Q: What does rev-vdW-DF2 give for a single Ir atom adsorbed on the pristine β-Mo2N(001) surface?
A: The adatom–N bond length (shortest) at the lowest-barrier diffusion transition state is 1.96 Å, the saddle-point height over the outermost atom of the clean surface, lowest-energy hopping path is 1.44 Å, the net Bader charge at the saddle point of the lowest-energy hopping path is -0.40 e and the magnitude of the adatom's Hirshfeld magnetic moment (spin only) at the easiest hop's transition state is 0.00 μ_B.